Formula; Space group; Case; Functional; Remark; Tungsten-183 isotropic HFCC [MHz]
ordered Hf₀.₅Zr₀.₅O₂; Pc; W-on-Hf substitution next to a Zr vacancy defect, polar orthorhombic phase, Hf and Zr in alternate (001) planes, charge -1, spin 1/2, about C1 symmetry, nucleus: W with 7 O at 1.82 to 2.38 Å, part of the defect, 4.86 Å from the atom with the most spin; HSE06; "transition-metal guests' couplings missed their lab check; this charge is never the stable one; the PAW potential made test molecules' isotropic parts too large; the isotropic part lacks core polarization; in a test radical the isotropic part was over 25% off the all-electron value"; -0.03